Calculated properties

## interstitial H in a non-crystalline In-Ga-Zn mixed oxide (In:Ga:Zn = 3:1:2 by moles of metal), sample #4, 168 atoms
HISS + transition-state theory with r²SCAN prefactors results
remark: a learned potential made the glass; the activation energy is too high, to judge by measurements
effective activation energy of defect diffusion, charge state +1, 100 to 400 °C: 1.25 eV
log D_0 (base 10, D_0 in cm²/s) from the Arrhenius relation D = D_0 exp(-E_a/kT), q = +1, 100 to 400 °C: -0.9

## ZrAl3 (zirconium trialuminide) [I4/mmm], (101) face, outer planes as cut: Al/Zr/Al/Zr at depths of 0.0/0.5/1.0/1.4 Å, axes: 4.0 × 4.0 × 17.3 Å
r²SCAN+rVV10//rev-vdW-DF2 results
remark: not checked against measurements
E_vac − E_F: 4.25 eV
experiment: ZrAl3 (phase not stated): work function 3.31 eV (1400 K, approximate)

## on Mo(110), the step Mo(cyclo-C(CH2)CHCHCHCHCH)(a) → Mo(a) + cyclo-C(CH2)CHCHCHCHCH(a)
rev-vdW-DF2 results
remark: this method missed its lab check
reaction barrier measured from the adsorbed reactant: 0.65 eV

## AlH2Cp adsorbed on Al/Ir-terminated IrAl(110)
rev-vdW-DF2 results
remark: a bond is so stretched that an adsorbate may be little more than its pieces
d(Al–C) in the adsorbate: 2.18 Å
d(Al–H) in the adsorbate: 1.59 Å

## P solute atom at the [0001]-tilt Σ7 (21-30) symmetric GB in hexagonal close-packed Ru, solute at its minimum-energy site, area per solute 0.61 nm²
DFT-r2SCAN results
smallest P-Ru spacing around the P solute: 2.30 Å
Bader charge on the P solute atom: -0.31 e
Voronoi cell volume of the P solute: 12.9 Å3

## amorphous InGaZnO_x (In/Ga/Zn molar ratio 1/3/2), O atom (bonded to 1 In and 2 Ga at 1.85 to 2.08 Å), undefected host, quenched structure no. 2
LAK on r²SCAN geometries results
remark: such values missed their lab check; a learned potential made the glass
electric quadrupole coupling constant C_Q of the O-17 nucleus: 4.49 MHz

## amorphous-phase InGaZnO4, O atom (bonded to 2 In, 1 Ga and 1 Zn; 2.97 Å from the defect) at an O vacancy holding two H (charge 0; as two H on metals; the missing O was bonded to 1 Ga and 3 Zn; nearest metals Zn at 1.7 Å, Zn at 1.9 Å, Zn at 2.5 Å, Ga at 3.1 Å and In at 3.4 Å)
DFT-r2SCAN results
remark: such values missed their lab check; a learned potential made the glass
electric quadrupole coupling constant C_Q of the O-17 nucleus: -1.55 MHz
asymmetry η_Q of the quadrupole coupling tensor: 0.12

## second transition state in the aqueous cleavage of the Si-Si bond of Si(SiH3)2F-SiH3 (a cluster model of silicon) by water, 3 further explicit waters, in pure water, associative path; at this point: Si-Si breaks and 2 H transfers
B3LYP-D4/C-PCM results
Si(central)–Si(leaving) bond length: 3.741 Å
abs(ν_imag): 46 cm⁻¹

## amorphous Si3N4 with surface densities of 4.3 NH2 and 4.3 NH per nm², dichlorobis(cyclopentadienyl)hafnium adsorbed, 1.16 nm² surface unit cell, gas-phase pressure of 10 Pa
transition-state theory on rev-vdW-DF2//r²SCAN+rVV10 results
remark: not checked against measurements; one patch of a glass that a learned potential made; the reference surface relaxed to a lower form; the slab has a lower form
log10 of the fractional coverage of physisorbed or chemisorbed intact molecules in equilibrium with the gas at 250 °C, not counting reactions: -6.6

## electron-induced dipolar dissociation of gaseous GeOI2 into O⁻ and GeI2⁺
B2GP-PLYP-D3(BJ)//ωB97X-D3(BJ) results
remark: not checked against measurements
reaction threshold energy from thermochemistry at 0 K: 11.09 eV

## regular network Zn-O bond near the interface of a-InGaZnO4 with an a-SiO2 overlayer, 0.6 Å into the amorphous SiO2 from interface 1, total charge 0, reaction: Zn-O + H2 → Zn-H + H-O
HISS results
remark: one path at one site in one model; the bonds that change differ from those named; not checked against measurements
relative energy of the initial state (zero: separated neutral site and H2 gas molecule): -0.01 eV
energy of the transition state with respect to the neutral site plus free H2: 2.51 eV
final-state energy, E_FS, with the bare neutral site and H2 in the gas phase as the energy zero: 2.03 eV

## SiO2 (amorphous, 4.1 surface OH per nm²), surface O atom (bonded to Si, and to Si of the adsorbate; accepting an H bond from O; 0.4 Å below the adsorbate-free surface's top heavy atom) beside the adsorbed product of the step O-SiPh(OMe)2* + H2O → O-SiPh(OH)(OMe)* + MeOH (earlier: SiPh(OMe)3 binds at O-H and loses OMe as MeOH), adsorbed at an areal density of 0.69/nm²
r²SCAN ΔSCF on r²SCAN+rVV10 geometries results
remark: its lab check passed, but had no case like this; one small patch, and a learned potential made the glass; the surface is metastable, as it has a lower form; the product may have lower forms
O 1s core-level binding energy (CLBE, from the surface's pre-adsorption vacuum level, aligned to one measured peak): 538.33 eV
ΔBE(O 1s) vs. the substrate peak: 0.13 eV
initial-state contribution to the O 1s core-level shift relative to the substrate peak: 0.22 eV
relaxation contribution to the O 1s chemical shift with respect to the substrate peak: -0.09 eV

## Si2N2O (disilicon dinitride oxide) [Cmc21], P–H complex (P_Si–H_i), charge -1, spin 1/2, about C1 symmetry, nucleus: Si with 1 O at 1.62 Å and 3 N at 1.72 to 1.73 Å, 2.74 Å from the atom with the most spin
PBEsol on HSE06 geometries results
remark: this charge is never the stable one; the isotropic part lacks core polarization
Si-29 contact hyperfine constant: -12.0 MHz
axial component b of the ²⁹Si hyperfine tensor (A∥ = a + 2b): -0.96 MHz

## clean (110) surface of W, reaction Hf(NMe2)4 → Hf(NMe2)3* + NMe2* (dissociative adsorption), surface supercell of 1.13 nm²
r²SCAN+rVV10 results
ΔZPE‡ (transition state minus adsorbed state): -0.01 eV
ZPE(TS) − ZPE(separated reactants): -0.03 eV
zero-point vibrational contribution to ΔE_ads in the pre-reaction state: -0.02 eV
zero-point correction to ΔE_rxn, from the separated reactants to the product: -0.01 eV

## amorphous Ga-Zn oxide (Ga:Zn = 5:1), O atom (bonded to 2 Ga and 1 Zn; 3.54 Å from the defect) at interstitial H (charge -1; as H on metal; nearest metals Ga at 1.7 Å, Ga at 2.0 Å, Ga at 2.5 Å, Zn at 2.9 Å and Ga at 3.1 Å)
DFT-r2SCAN results
remark: such values missed their lab check; a learned potential made the glass; usually not the lowest form at this charge
electric quadrupole coupling constant C_Q of the O-17 nucleus: 5.37 MHz
asymmetry η_Q of the quadrupole coupling tensor: 0.15

## GeSbTi [P4/nmm], r²SCAN geometry
r²SCAN + Boltzmann transport with a constant mean free path results
remark: this method missed its lab check; so anisotropic that a polycrystal's value can lie far from the mean
Hall carrier concentration n_H at 295 K (from the magnitude of the mean R_H): 1.94 ×10²² cm⁻³
ratio of Hall mobility to mean free path (in nm) at 295 K: 1.91 cm2/V·s

## gas-phase dissociative electron attachment e⁻ + Ir(MeCp)2 → Ir(MeCp)⁻ + MeCp
PBE0-D3(BJ)//ωB97X-D3(BJ) results
remark: not checked against measurements
reaction threshold energy from thermochemistry at 0 K: 3.52 eV

## an O vacancy near the interface of Hf0.5Zr0.5O2/SiO2 on Si(001), 1.7 Å into the amorphous SiO2 from interface 3, the second interface of SiO2 with Hf0.5Zr0.5O2, at a site bonded to 2 Si, Fermi level at the VBM of Si, against O2 molecules
HISS results
remark: one site in one model; not checked against measurements
defect formation energy in charge state +1: 6.87 eV
defect formation energy in charge state 0: 6.21 eV

## isolated neutral Na–Ar diatomic system, lowest electronic state identified
scalar-relativistic r²SCAN results
HOMO energy at 2.6 Å: -2.79 eV
HOMO energy at 2.8 Å: -2.84 eV
HOMO energy at 3 Å: -2.90 eV
HOMO energy at 3.25 Å: -2.96 eV

## an adlayer of NH2 on Sc/Si-terminated ScSi(010) (axes c < a < b), 1.16 nm² cell
r²SCAN+rVV10//rev-vdW-DF2 results
remark: not checked against measurements; the surface itself rearranges; lies above a mixture of thinner and denser layers in rev-vdW-DF2
E_f per adsorbate at 11.2 nm⁻² (average, referenced to NH3(g) and H2(g)): -0.81 eV

## GaP (gallium(III) phosphide), substitutional Mo on the Ga site (Mo_Ga), charge state +1, 2 unpaired electrons, free-carrier scattering neglected
r²SCAN + T-matrix and Boltzmann transport results
remark: this method missed its lab check on dopants that give free carriers; the defect's scattering is probably a little low; leaves out scattering by the defect's spin or reorientation
defect concentration giving Δκ_L/κ_L,0 = −10% at 300 K: 1.5e+19 cm⁻³
defect concentration giving Δκ_L/κ_L,0 = −50% at 300 K: 1.9e+20 cm⁻³

## Ir(111), with a quarter layer of O in fcc hollows (2×2), F atom (bonded to C; one of 6 alike) of intact adsorbed hexafluoroacetylacetone (enol), coverage 0.98 per nm²
r²SCAN+rVV10 results
remark: a bond of the surface opens
d(F–C): 1.35 Å
height relative to the topmost heavy atom of the surface before adsorption: 2.0 Å

## NbN [P-6m2], Si migration by the vacancy mechanism, on Nb's site, paired with a vacancy of Nb
RPBE on r²SCAN geometries results
remark: the same calculation in r2SCAN missed its lab check
E_a for diffusion at constant c_v: 1.88 eV

## reaction Rh(C2H4)2Cp(g) + 1/2 H2(g) → Rh(s) + CpH(g) + 2 C2H4(g)
r²SCAN+rVV10//rev-vdW-DF2 results
remark: this method missed its lab check, putting depositions too far uphill
ZPE-uncorrected reaction energy (electronic energies only): 0.48 eV
reaction free energy ΔG(T = 200 °C, p_i = 1 bar for each gas): -0.75 eV
reaction free energy ΔG(T = 300 °C, p_i = 1 bar for each gas): -1.00 eV
reaction free energy ΔG(T = 400 °C, p_i = 1 bar for each gas): -1.24 eV